Calculated properties

Calculations on Co₇AlSi₈ in P1 (dopants close together) with GFN1-xTB (tight binding) (remark: doubtful: it includes the strain energy of another functional's geometry) yield an interaction energy of the pair (negative for attraction) of 0.496 eV.

With DFT-PBEsol, we obtain for Zn₂PdZr₂ in P4/mbm (remark: without LO-TO splitting) a top optical phonon of 269 cm-1.

Calculations on a (100)-oriented AlZn₂SrSi surface in I4mm (10.6 Å thick film) with DFT-r2SCAN yield a work function of 3.53 eV.

Calculations on a neutral Th vacancy in ThOs2 in Fd-3m (24-atom cell) with mBEEF yield a density of states within about 0.4 eV of the Fermi level of 0.960 states/eV per atom.

With PET-MAD-S 1.6 (machine-learned potential), we obtain for Nb4Mo8IrRh3 in Cm an energy of formation of -0.17 eV/atom.

With mBEEF, we obtain for a neutral vacant O site in ReYbBa₂O₆ in Fm3̄m (vs. pure elements, 40 atoms/cell) (remark: doubtful: it includes the strain energy of another functional's geometry) a defect formation energy of 6.05 eV.

Calculations on A15 Fe in Pm3̄n with r2SCAN+rVV10 yield a density of states within about 0.4 eV of the Fermi level of 0.678 states/eV per atom, a spin polarisation near the Fermi level of -61.39 % and a largest spin moment on one atom of 2.811 μB. When Fe (fcc, Fm-3m) is measured, the ordered moment is 0.7 μB (for Fe, metastable fcc phase).

Calculations on a substitutional Ag impurity at the Rh site in InCuPdRh in F4̄3m (substitution level 1/8) with PET-OMAD-S (machine-learned potential) yield a substitution energy of 0.45 eV.

Calculations on a substitutional Hf impurity at the Sc site in MnScGe in I4/mmm (substitution level 1/10) with DFT-r2SCAN yield a lattice constant a of 3.896 Å, a lattice constant c of 14.03 Å, a mean distance from the doped site to its 9 nearest neighbours of 2.923 Å and a change in volume per atom of -0.855 %.

Calculations on a 2D sheet of MoWS₃Se with DFT-HSE06 (remark: doubtful) yield an ionization energy of 5.91 eV.

With revTPSS, we obtain for Ir2AlInO8 in P-1 a density of states within about 0.4 eV of the Fermi level of 0.476 states/eV per atom.

With DFT-r2SCAN, we obtain for a neutral vacant Ru site in IrRu₂Sc₃ in P4/mmm (24-atom supercell) a density of states within about 0.4 eV of the Fermi level of 0.535 states/eV per atom.

With DFT-HSE06, we obtain for Pd substituting for Al in 2H-CuAlO2 in P63/mmc (1 in 8) (remark: doubtful: the run may have ended in a false, metastable or unconverged electronic or spin state) a calculated widest gap near the Fermi level of 0.769 eV, a calculated gap between filled and empty levels of 0.000 eV, a net spin moment of the cell of 0.500 μB and a largest spin moment on one atom of 0.386 μB.

With DFT-PBEsol, we obtain for Mn substituting for Co in CaCoSb2 in P4/nmm (1 in 8) a density of states within about 0.4 eV of the Fermi level of 0.653 states/eV per atom, a spin polarisation near the Fermi level of -4.36 %, a net spin moment of the cell of 5.55 μB and a largest spin moment on one atom of 2.811 μB.

With MS-PBEl, we obtain for a (001) thin film of WV (approx. thickness: 9 Å, orientation: {110} (parent cubic basis), substitution: Hf for outermost V) a density of states within about 0.2 eV of the Fermi level of 0.968 states/eV per atom.

Calculations on Al₃GaN₂As₂ in P1 with DFT-HSE06 (remark: doubtful) yield a calculated band gap of 0.29 eV.

Calculations on a substitutional Zn impurity at the Ga site in GaTa₂C MAX phase (substitution level 1/8) with DFT-HSE06 yield a density of states within about 0.4 eV of the Fermi level of 0.287 states/eV per atom.

With DFT-r2SCAN, we obtain for a (001)-oriented CuZrGe surface in P4/nmm (6.7 Å thick film) a mean distance to the nearest neighbour of 2.681 Å, a distance between the film's outermost nuclei of 3.944 Å and a shortest distance between two atoms of 2.672 Å.

With DFT-HSE06, we obtain for a (112̄0)-oriented CaSrNF surface in R3m (10.8 Å thick film) a calculated smallest direct gap of 1.614 eV.

Calculations on Ba6In4O10TeSe in I4/mmm with DFT-r2SCAN yield an energy of formation of -2.34 eV/atom.

With HSEsol, we obtain for ZnCaBa in P4/nmm a calculated band gap of 0.00 eV.

With PET-OMat-S (machine-learned potential), we obtain for a neutral Zn-on-Zr antisite defect in Zn₂ZrSc in P4/mmm (vs. pure elements, 32 atoms/cell) a defect formation energy of 0.55 eV.

Calculations on a substitutional P impurity at the Te site (site 2 of 3) in GaBa₂Te₄ in P2₁/m (substitution level 1/16) with DFT-r2SCAN (remark: doubtful: the k-mesh, or the interpolation on it, may be too coarse) yield a substitution energy of 2.06 eV.

Calculations on Fe3PtNi2 in P4/mmm with PBEsol+DMFT yield a largest lasting moment of a d shell in the paramagnet of 2.465 μB and a largest instantaneous moment of a d shell of 2.728 μB.